First-principles data

At the rVV10+SOC level, L10 AuCu [P4/mmm] shows a softest optical mode frequency at q = 0 (negative if unstable) of 136.8 cm⁻¹. According to HSE06 hybrid DFT, BaGa3Sr2 [P-1, #2] has a computed energy band gap of 0.0 eV. According to DFT-LDA, LaLiSTe [R-3m, #166] has a directional harmonic mean hole mass ⟨1/m_h*⟩⁻¹ of 0.841 m0. According to r2SCAN meta-GGA, CaCd2Sb2 [P-3m1, #164] (at 8 GPa) has a softest optical mode frequency at q = 0 (negative if unstable) of 58.69 cm⁻¹. According to HSE06 hybrid DFT, GeSn4Te5 [I4, #79] has an average volume per atom of 31 Å3/atom. According to HSE06 hybrid DFT, RuV5 [Cmmm, #65] (-0.75% biaxial strain in the (100) plane) has a softest optical mode frequency at q = 0 (negative if unstable) of 198.8 cm⁻¹. According to PET-OMat-S (machine-learned potential), Y4As3N [Pm-3m] has a VRH shear modulus G of 55.37 GPa, a Young's modulus (Voigt–Reuss–Hill average) of 134.5 GPa, a highest phonon frequency at q = 0 for the cell used in the calculation of 229.8 cm⁻¹, a ν_H of 0.214, a longitudinal acoustic velocity (polycrystalline average) of 5.269 km s⁻¹ and a polycrystalline transverse sound velocity of 3.178 km s⁻¹. At the PET-OMAD-S (machine-learned potential) level, Cd4Pt2InAl [P-6m2] shows a K_0 of 110 GPa. According to r2SCAN meta-GGA, Mg4HfGe3O12 [P-1] (remark: doubtful) has a directional harmonic mean hole mass ⟨1/m_h*⟩⁻¹ of 1.806 m0. According to HSE12s, ClI2Li3 [Imm2, #44] (-1.5% biaxial strain in the (001) plane) has a computed energy band gap of 5.1 eV. According to DFT (PBEsol), TiV4W [F-43m] has a ν_H of 0.400, a longitudinal acoustic velocity (polycrystalline average) of 5.550 km s⁻¹, a polycrystalline transverse sound velocity of 2.262 km s⁻¹ and a Debye temperature Θ_D from the average sound velocity of 316.4 K. According to r2SCAN meta-GGA, SiTi3 [Cmcm, #63] has a formation energy of -0.5 eV atom⁻¹. At the PET-MAD-S 1.6 (machine-learned potential) level, Mg2CdZn2Te5 [R3m] shows an average volume per atom of 32 Å3/atom. According to r2SCAN meta-GGA, AgMg2Pt [Fm-3m, #225] has a formation energy of -0.6 eV atom⁻¹. According to DFT (PBEsol), Cr2MnTa [F-43m, #216] (+2.4% biaxial strain in the (111) plane) has a softest optical mode frequency at q = 0 (negative if unstable) of 209.5 cm⁻¹. At the TM level, InGa2AlSb4 [I-42m] (remark: doubtful) shows a m_e* of 0.04 m0. At the r2SCAN meta-GGA level, Al3Ni2Y [P6/mmm, #191] shows a formation energy of -0.7 eV atom⁻¹. According to WC, Mg2O3S3ScW [P1, #1] has a density of states within about 0.4 eV of the Fermi energy of 0.280 states/eV per atom. At the r2SCAN meta-GGA level, AgCa2Co3 [R-3m, #166] shows an average volume per atom of 17 Å3/atom. At the PET-OMAD-S (machine-learned potential) level, CdKSb [P4/nmm, #129] shows a VRH shear modulus G of 12.80 GPa, a Young's modulus (Voigt–Reuss–Hill average) of 32.34 GPa, a second-order elastic constant C11 of 49.37 GPa, a second-order elastic constant C12 of 10.37 GPa, a second-order elastic constant C13 of 13.34 GPa and a second-order elastic constant C33 of 34.38 GPa. At the DFT (PBEsol) level, Ag4CaSb2 [R-3m, #166] (remark: without LO-TO splitting) shows a highest Γ-point phonon frequency of 167 cm⁻¹. At the HSE06 hybrid DFT level, AgCd2InS4 [I-42m, #121] (-4.5% biaxial strain in the (001) plane) shows a softest optical mode frequency at q = 0 (negative if unstable) of 43.58 cm⁻¹. According to r2SCAN meta-GGA, C4GePb5 [Cm, #8] has an average volume per atom of 21 Å3/atom. According to r²SCAN+rVV10, As2PbTe4 [R-3m, #166] has a directional harmonic mean hole mass ⟨1/m_h*⟩⁻¹ of 0.193 m0. At the Hartree-Fock+SOC level, BaSn2Te4Tl2 [C2/m, #12] (-3% uniaxial strain along [010]) shows a computed energy band gap of 3.8 eV. At the MACE-MPA-0 (machine-learned potential) level, GeMg2P4Si [I-4, #82] shows a K_0 of 78 GPa. According to r2SCAN meta-GGA, BiLiSr [P4/nmm, #129] (remark: doubtful) has a m_e* of 0.20 m0. According to DFT (PBEsol), Co5Ni [P4/mmm] (on the lattice of Rh5Ni) has a softest optical mode frequency at q = 0 (negative if unstable) of 78.46 cm⁻¹. According to PET-OMat-S (machine-learned potential), Ce2N2Se [P-3m1, #164] has a softest optical mode frequency at q = 0 (negative if unstable) of 112.8 cm⁻¹. At the HISS level, CaLaNiRh [Amm2, #38] shows a computed energy band gap of 0.0 eV. At the PET-OMat-S (machine-learned potential) level, CaLa2Mg [Pmm2, #25] shows a K_0 of 23 GPa. According to PBEsol+DMFT, Fe3ReScTi [R3m, #160] (remark: not the ground state) has a maximum dynamically screened moment of a d shell in the paramagnetic state of 0.902 Bohr magnetons, a largest unscreened (instantaneous) d-shell local moment of 2.010 Bohr magnetons and a quasiparticle mass enhancement 1/Z of 2.013.